Simulation summary

Crystal	Case	Theory	Remark	Adsorption energy before reaction (negative if bound) [eV]	Reaction energy (from the separated reactants to the separated products) [eV]	Reaction energy (from the separated reactants to the adsorbed products, before desorption) [eV]
amorphous SiO2 with 4.1 OH per nm²	etch step (*O)SiF3 + H2(g) → *OH + SiHF3(g) (H2 breaking the last Si-O back bond; once the site has reacted with 2 HF), at the Si that starts bonded to F at 1.56, F at 1.57, F at 1.57 and O at 1.60 Å, whose 1.60 Å bond breaks, 1.45 nm² cell	HSE06-D3(BJ)//r2SCAN+rVV10 with a CCSD(T) cluster correction	not checked against measurements; one patch of a glass that a learned potential made; one site of one small amorphous model; the surface is metastable, as it has a lower form	-0.09	1.31	0.89